Simulation summary

formula  symmetry  case  method  remark  result
Sc2ZnGa  Fm-3m  (110) surface, 4.7 Å film  PET-OMAD-S (machine-learned potential)  -  surface energy per unit area 1.4 J m⁻²
FeMnAs  P-62m, hexagonal  Ge at the As position (GeAs) (next to 6 Fe and 3 Mn), 1-in-9 replacement  r2SCAN meta-GGA  -  electronic DOS in a window of about ±0.4 eV centered on the Fermi energy 0.418 states/eV per atom; spin polarisation of the electronic states near the Fermi level -1.50 %; total magnetization of the cell 42.59 μ_B; maximum local spin moment 3.470 μ_B
FeCo3Al4  P4/mmm  Pd substituting for Co (site 2 of 2), 1 in 12  DFT (PBEsol)  -  substitution energy -0.3 eV
SnIn2S(110) surface  I-42d, tetragonal  4.4 Å slab  r2SCAN+D3(BJ)-ATM  -  ionization potential (IP) 4.9 eV
LaNi3Zn2  P6/mmm  neutral Zn-on-La antisite, 36-atom cell  r2SCAN meta-GGA  -  mean radial displacement of the defect's first coordination shell (positive outward) -0.024 Å; largest atomic shift in the host crystal 1.664 Å
tin dibromide(10-11) surface  P63/m, hexagonal  8.1 Å slab  r2SCAN meta-GGA  -  surface energy per unit area 0.1 J m⁻²
Pt3Ti3Ge2Si(100) surface  Imm2, orthorhombic  4.2 Å slab  r2SCAN meta-GGA  -  mean distance to the closest neighbouring atom 2.445 Å; z_max − z_min of the slab's atomic positions 2.362 Å; minimum nearest-neighbour distance 2.395 Å
InAg5Au4(100) surface  C2/m, monoclinic  21.7 Å slab  HSE06 hybrid DFT  doubtful: the k-mesh, or the interpolation on it, may be too coarse  vacuum work function 4.4 eV
NdScGe  I4/mmm  -  WC  -  net magnetization 1.3 Bohr magnetons per atom
KCdFBr2  P21/m  -  r2SCAN meta-GGA  -  ΔHf -1.9 eV per atom
Mg4NbRh5  P4/mmm  -  DFT (PBEsol)  -  electronic DOS in a window of about ±0.4 eV centered on the Fermi energy 0.622 states/eV per atom
pyrochlore europium hafnate  -  -  r2SCAN meta-GGA  -  electronic DOS in a window of about ±0.4 eV centered on the Fermi energy 0.200 states/eV per atom; spin polarisation of the electronic states near the Fermi level 97.29 %; maximum local spin moment 6.067 μ_B
SnMnAgTlBr6  R3, rhombohedral  -  MS0  -  maximum local spin moment 4.529 μ_B
PtIn2  Fm-3m  Ga substituting for In, 1 in 16  DFT (PBEsol)  -  electronic DOS in a window of about ±0.4 eV centered on the Fermi energy 0.415 states/eV per atom
Rb2GeClI2Br  Immm, orthorhombic  -  r2SCAN meta-GGA  -  average volume per atom 38 Å^3/atom
Mo3Ta3C4N2  P2, monoclinic  -  HSE06 hybrid DFT  -  ΔHf -0.5 eV per atom